Computed values

Within MACE-MPA-0 (machine-learned potential), SnMgS<sub>3</sub> (P1) is found to have a bulk elastic modulus of 49 GPa.
HfAl<sub>2</sub>PbO<sub>6</sub> (P4/mmm) was studied in LDA, where its CBM effective mass equals 0.49 m0.
Within GGA-PBE, Heusler SnCo<sub>2</sub>Ti (remark: doubtful: the average over energy may be far from the value at the Fermi level itself, and can even change the other way) is found to have an electron spin polarization in an energy window around E<sub>F</sub> of 77.71 %.
Within GGA-PBEsol, HgBe3S2Se2 (Pmm2) (-2% biaxial strain in the (010) plane) is found to have a strain energy per atom of 7.615 meV/atom and an average in-plane normal stress (+ tensile, − compressive) of -3.271 GPa.